Formula  Space group  System  Functional  Remark  Result
Ti adatom on Al(111)  -  -  transition-state theory on RPBE with r2SCAN+rVV10's prefactor  the same calculation in r2SCAN+rVV10 missed its lab check on barriers  k_hop per path along the easiest direction (T = 25 °C) 8.6e+09 s⁻¹; k_hop per path along the easiest direction (T = 100 °C) 2.8e+10 s⁻¹; k_hop per path along the easiest direction (T = 250 °C) 1.1e+11 s⁻¹
amorphous In-Ga-Zn oxide (In:Ga:Zn = 1:2:1)  -  In atom (bonded to 5 O; 3.27 Å from the defect) at an O vacancy holding two H (charge +2; as one H on metal and a hydroxyl; the missing O was bonded to 1 In, 2 Ga and 1 Zn; nearest metals Zn at 1.8 Å, In at 2.0 Å, Ga at 2.4 Å, Ga at 2.8 Å and Ga at 3.2 Å)  r²SCAN  not checked against measurements; a learned potential made the glass; includes a lasting rearrangement of the glass; without the cell's charged background, about 0.2 eV higher per unit of positive charge; with the core hole its sign may differ  initial-state ΔBE(In 1s) vs. the In mean in the defect-free film 0.05 eV; In 1s binding energy shift in the initial-state approximation, relative to the same atom without the defect 0.05 eV
rhombohedral Sb2Te3  -  substitutional hafnium on the antimony site  r2SCAN+rVV10  -  r_min(Hf–Te), charge state q = +1 2.91 Å; displacement of Hf from the lattice site in charge state +1 0.19 Å
unsupported (001) nanosheet comprising 6 cationic layers of antipolar Pbca-HfO2  -  hkl in the 10.0 × 5.2 × 5.0 Å cell setting, 5 H2O/52 Å² adsorbed on each face  r2SCAN+rVV10  not checked against measurements  average nearest-neighbour bond length in cation plane 1 counted inwards from the surface (mean of upper and lower faces) 2.120 Å; average nearest-neighbour bond length in cation plane 2 counted inwards from the surface (mean of upper and lower faces) 2.131 Å; average nearest-neighbour bond length in cation plane 3 counted inwards from the surface (mean of upper and lower faces) 2.134 Å
N-doped amorphous Ga-Zn-O (one N_O, Ga:Zn = 1:5)  -  charge -1, as a nitride ion, with N bonded to Zn at 1.88 Å, Zn at 1.92 Å, Zn at 1.94 Å, Zn at 2.03 Å  r²SCAN  a learned potential made the glass  harmonic frequency of the defect's highest localized mode with the host clamped 675 cm-1; QTAIM charge of that N atom -1.54 e
W2C  #162  ruthenium diffusion via vacancies, occupying the W lattice site, associated with a missing W atom  optB86b-vdW on r2SCAN geometries  not checked against measurements; activation energies built on it missed their lab check  diffusion barrier along [001] 2.88 eV; upper-bound activation energy for migration in three dimensions 3.10 eV; highest saddle-point energy for solute jumps, relative to the most stable solute–vacancy pair 2.28 eV
As in place of one Rh atom 4.3 Å below the Rh(111) surface  -  -  rev-vdW-DF2  -  signed vertical distance of As above the clean slab's top atoms -4.35 Å; displacement Δr of As from its nominal lattice site 0.01 Å; closest arsenic–rhodium contact distance 2.69 Å; Bader charge on As 0.20 e; maximum atomic displacement d_max in the host 0.04 Å
diamond cubic Si  -  substitutional iron, charge +1, spin 3/2, about Cs symmetry, nucleus: Si with 3 Si at 2.35 Å and 1 Fe at 2.43 Å, 2.43 Å from the atom with the most spin  r2SCAN on HSE06 geometries  not fully relaxed; another electronic state than HSE06's; may be spin-contaminated; sensitive to the k-mesh  net unpaired spin inside the atomic Voronoi polyhedron -0.041 electrons
isolated neutral Pd–Sn diatomic system  -  classical trajectories on the repulsive branch of the lowest potential curve found, at the stated c.m. energy  scalar-relativistic LDA  not checked against measurements  momentum transfer cross-section σ_mt at a collision energy of 100 eV 5.26 Å²; momentum transfer cross-section σ_mt at a collision energy of 300 eV 3.44 Å²; momentum transfer cross-section σ_mt at a collision energy of 1000 eV 1.93 Å²; momentum transfer cross-section σ_mt at a collision energy of 3000 eV 1.06 Å²
monoclinic ZrO2  -  substitutional lanthanum on the zirconium site, charge +1, spin 1, about C1 symmetry, nucleus: Zr with 7 O at 2.03 to 2.33 Å, 3.96 Å from the atom with the most spin  HSE  a lower, rearranged state exists  ⁹¹Zr nuclear quadrupole coupling constant (NQCC) 26.1 MHz; quadrupole asymmetry parameter 0.78; net unpaired spin inside the atomic Voronoi polyhedron 0.005 electrons; atomic s spin population ρ_s (PAW sphere) 0.001 electrons; integrated p spin density inside the atomic PAW sphere 0.002 electrons; d-orbital spin population in the atom's PAW sphere 0.001 electrons
interstitial H in amorphous In-Ga-Zn-O with an In:Ga:Zn atomic ratio of 2:1:1  -  model 8 (171 atoms/cell), Fermi level at E_C, reservoir ½H2  HSE06 (relaxed in HSE06)  a learned potential made the glass; not checked against measurements  defect formation energy at the lowest-energy site, q = +1 -1.42 eV; most-stable-site formation energy (charge -1, only hydridic H counted at -1) 0.84 eV
an extra Y atom in amorphous WN  -  relaxed from the largest voids, mean over sites  RPBE on r2SCAN geometries  the same calculation in r2SCAN missed its lab check; a learned potential made the glass; other atoms move most in some hops; some hops don't start from their lowest state; the glass settled further at some sites; single hops understate the barrier to diffusion  energy barrier of the most facile single hop 1.71 eV; formation energy of the saddle-point configuration of the lowest-barrier hop, with μ_Y = E(bulk Y) -0.55 eV